Computed values

We ran DFT (LDA) on HfTiMoZn (space group P4mm) and found that its computed bandgap is 0.00 eV. We ran DSH on SiSeS (space group P21) and found that its computed bandgap is 4.55 eV.